Simulation summary

According to r2SCAN, cubic HgBa in Pm-3m has a shear modulus of elasticity of 15 GPa and an E of 38 GPa.
According to r2SCAN, tetragonal Al4BeTl4Si2S13 in I-4c2 has a density ρ of 3.72 g/cm^3, a formation energy ΔEcp relative to the most competing phases of 22 meV per atom and a cohesive energy of 4.08 eV atom⁻¹.
According to PBEsol, MgB2C2 in Cmce has a heat of formation of -0.14 eV atom⁻¹.
At the r2SCAN level, ScTa2O6 in P321 shows a density ρ of 8.05 g/cm^3, a formation energy ΔEcp relative to the most competing phases of 101 meV per atom, a cohesive energy of 7.29 eV atom⁻¹ and a density of states at the Fermi level of 0.33 per eV per atom.